{"formula": "LaSiGeNbO8", "sg": "I-4m2", "xc": "PBEsol", "mean atomic volume [Å³/atom]": 12.4}
{"formula": "FeSi-type ruthenium monosilicide", "sg": "P213, cubic", "case": "neutral Ru vacancy, 32-atom cell, Si-rich", "xc": "PBE", "remark": "doubtful: it includes the strain energy of another functional's geometry", "energy of formation [eV]": 0.06}
{"formula": "NbS2Se2W", "sg": "P3m1, trigonal", "case": "neutral Se-on-S antisite defect (next to 3 Nb), 24-atom cell, from the pure elements", "xc": "PBE+D3(BJ)", "energy of formation [eV]": 0.56}
{"formula": "Hf2S8TiZr", "case": "two-dimensional structure", "xc": "r2SCAN", "ionization energy [eV]": 6.61}
{"formula": "CsCl-type MoTa", "xc": "r2SCAN+rVV10", "remark": "doubtful: it includes the strain energy of another functional's geometry", "ΔE_mix vs. Im-3m Mo and Im-3m Ta [meV per atom]": -197.9}
{"formula": "AlAsIn2P2", "sg": "Imm2, orthorhombic", "case": "(100) surface, 4.2 Å film", "xc": "r2SCAN", "computed Eg^dir [eV]": 2.290}
{"formula": "Co8FeS5Se3", "sg": "I4mm, tetragonal", "xc": "PET-OMat-S (machine-learned potential)", "formation energy from the elements [eV/atom]": -0.33}
{"formula": "Ag2GaInSe4", "sg": "I-4, tetragonal", "case": "(100) surface, 12.0 Å film", "xc": "PBE+D3", "ionization energy [eV]": 5.50}
{"formula": "BTO", "sg": "Amm2, orthorhombic", "case": "Cl substituting for O (next to 2 Ti), 16.7% Cl", "expt.": "undoped BaTiO3 (tetragonal, P4mm): band gap = 3.3 eV", "xc": "r2SCAN", "computed largest eigenvalue gap in the neighborhood of the Fermi level [eV]": 1.985, "computed E_LUMO − E_HOMO [eV]": 0.000}
{"formula": "PbSi2C3", "sg": "Imm2", "xc": "PW91", "computed band-gap energy [eV]": 0.74}
{"formula": "HgK2O2", "sg": "I4/mmm, tetragonal", "case": "(100) surface, 5.8 Å film", "xc": "PBEsol", "surface energy σ [J/m2]": 0.50}
{"formula": "Ba2SrZr2SnO9", "sg": "P3m1", "xc": "PBEsol", "remark": "doubtful: it includes the strain energy of another functional's geometry", "formation energy from the elements [eV/atom]": -3.02}
{"formula": "Hf2N3Zr2", "sg": "R3m, rhombohedral", "case": "C substituting for N (next to 3 Hf and 3 Zr), under -0.8% of biaxial strain in the (0001) plane (on the ordered crystal's own axes), 1 in 12", "xc": "r2SCAN", "remark": "doubtful: it includes the strain energy of another functional's geometry", "energy of substitution [eV]": 1.69}
{"formula": "CdHgS4Zn2", "sg": "Pm, monoclinic", "xc": "PBEsol", "remark": "doubtful", "static dielectric constant ε0": 11.9}
{"formula": "Co3Rh", "sg": "P-6m2, hexagonal", "xc": "PBEsol", "mean atomic volume [Å³/atom]": 11.4}
{"formula": "AlIn3N6Sc2", "sg": "Cm, monoclinic", "xc": "PBEsol", "average distance between Sc and its 4 nearest neighbours [Å]": 2.106, "average distance between Al and its 4 nearest neighbours [Å]": 1.930}
{"formula": "AsGa2InP2", "sg": "Imm2, orthorhombic", "case": "(010) surface, 4.0 Å film", "xc": "PBEsol", "ionization energy [eV]": 4.95}
{"formula": "lanthanum tantalate", "sg": "P2/c, monoclinic", "xc": "LDA", "formation energy from the elements [eV/atom]": -3.59}
{"formula": "Ge6Si5Sn", "sg": "C2, monoclinic", "case": "Sb substituting for Sn, 1 in 4", "xc": "PBE", "remark": "doubtful: it includes the strain energy of another functional's geometry", "energy of substitution [eV]": 0.59}
{"formula": "CuPt-ordered AlAs2Ga", "sg": "R3m, rhombohedral", "case": "Se substituting for As (next to 1 Al and 3 Ga), 1 in 14", "xc": "r2SCAN", "remark": "doubtful: it includes the strain energy of another functional's geometry", "energy of substitution [eV]": 0.71}
{"formula": "Au2Cu", "sg": "P-3m1", "case": "Zn substituting for Cu, 1 in 9", "xc": "PBE", "density of states within about 0.4 eV of the Fermi energy [states/eV per atom]": 0.284}
{"formula": "Hf3N4O6Ti3", "sg": "Amm2, orthorhombic", "case": "neutral Hf-on-Ti antisite defect (next to 2 N and 4 O), 48-atom cell, from the pure elements", "xc": "r2SCAN+D3(BJ)-ATM", "remark": "doubtful: it includes the strain energy of another functional's geometry", "energy of formation [eV]": -1.05}
{"formula": "wurtzite gallium phosphide", "sg": "P63mc, hexagonal", "case": "(11-20) surface, 7.8 Å film", "expt.": "GaP (F-43m): electron affinity = 4 eV (300 K)", "xc": "PBEsol", "electron affinity χ [eV]": 3.88}
{"formula": "MgMnMo2N4", "sg": "P-3m1, trigonal", "case": "(11-20) surface, 4.3 Å film", "xc": "PBEsol", "average nearest-neighbour interatomic distance [Å]": 1.966, "distance between the top and bottom atomic planes of the slab [Å]": 2.895, "minimum distance between any two atoms [Å]": 1.901}